DFT results

| Formula | Space group | Method | Result | experimental value |
|---|---|---|---|---|
| high-k/metal gate stack of HfN, 1.8 nm HfO₂ and 0.7 nm interfacial SiO₂ with 2 Al at the cap plane, 3 atom(s) missing from the O plane and 4 missing from the contact plane | - | drift-diffusion with the PBEsol/HSE06 barrier | threshold voltage 0.519 V | - |
| monoclinic Na₂Si₃O₇ | No. 15 | DD-r2SCANH | calculated band gap 9.15 eV | - |
| hexagonal AuMoS₂ | No. 187 | DFT-PBE | density 8.40 g/cm³; cohesive energy 4.35 eV/atom; states at Fermi level 0.34 per eV per atom | - |
| tetragonal ScIrBi | No. 107 | r2SCAN+rVV10 | magnetic moment 0.01 μB per atom | - |
| orthorhombic HfSiAs | No. 62 | DFT (r2SCAN) | magnetic moment 0.00 μB per atom | - |
| rhombohedral Ba₂Pd | No. 166 | r2SCAN+rVV10 | magnetic moment 0.00 μB per atom | - |
| monoclinic Sn₃O₄ | No. 14 | r2SCAN+rVV10 | density 6.17 g/cm³; energy above competing phases 25 meV/atom; cohesive energy 4.76 eV/atom | - |
| Sr-adjacent fourfold vacancy in the HfO₂ lattice at a Δμ(O) of −1 eV | - | hybrid DFT (HSE06) | depth of the first electron 1.85 eV; relaxation energy of the first electron 1.20 eV | - |
| rhombohedral KRhS₂ | No. 166 | r2SCAN+rVV10 | density 4.35 g/cm³; energy above competing phases -78 meV/atom; cohesive energy 4.18 eV/atom | - |
| triclinic B₄O₅S | No. 2 | r2SCAN+rVV10 | density 2.05 g/cm³; cohesive energy 6.44 eV/atom | - |
| cubic ZnPo(110) surface | No. 216 | r2SCAN+rVV10 | ionization energy 4.88 eV | - |
| Hg in a 700 nm thick Ga₂₁In₁₅N₃₆ layer doped to 1 × 10¹⁷ cm⁻³ | - | drift-diffusion with HSE06 capture coefficients and PBE+U band edges corrected to HSE06 | open-circuit voltage 1.49 V | - |
| Si: silicon with 1 In and 2 Si added, in charge state +2, structure 80dcde | - | Our DFT code (PBEsol) | energy from the start 1.17 eV | - |
| tetragonal ScFe₄Al₈ | No. 139 | DFT (r2SCAN) | magnetic moment 0.51 μB per atom | - |
| Ir/Co3/Pt1/Cu2 | - | Quantum ESPRESSO (ultrasoft) | work function 4.66 eV; cap's work of separation 4.28 J/m² | - |
| orthorhombic UAl₄ | No. 65 | DFT (r2SCAN) | formation energy -0.19 eV per atom | UAl4 (Imma): formation enthalpy -0.258 eV/atom (298 K, adiabatic calorimetry) |
| SiO2: α-quartz with 1 N and 2 Si added, and 1 O removed, in charge state −1, structure efda2a | - | Our DFT code (PBEsol) | energy from the start -6.08 eV | - |
| triclinic Cs₂SnO₂ | No. 2 | r2SCAN+rVV10 | volume 27.3 Å³ per atom | - |
| tetragonal SnBr₂F₂ | No. 123 | rev-vdW-DF2 | density 3.48 g/cm³; energy above competing phases 21 meV/atom | - |
| GaAs with 50% GaSb, doped with 10^18.43 cm⁻³ Cd, grown at 500 °C with anion share 0.06 | - | VASP (PBEsol with hybrid band edges) | log10 of the holes per cm³ 18.43; log10 of the compensating charge per cm³ 13.14; log10 of the solubility per cm³ 17.91; supersaturation 0.167 eV | - |
| monoclinic Ac₂O₂(SO₄) | No. 15 | DFT (r2SCAN) | formation energy -2.95 eV per atom | - |
| tetragonal HfV₂(301) surface | No. 141 | DFT (r2SCAN) | work function 3.68 eV | - |
| cubic K₂NiF₆ | No. 225 | DFT (r2SCAN) | magnetic moment 0.00 μB per atom | - |
| D022 VNi₃ | No. 139 | DFT-PBE | formation energy -0.25 eV per atom | - |